crystal; space group; functional; total magnetic moment per atom [μB/atom]
LiBa5V4O15; P1; r2SCAN meta-GGA; 0.04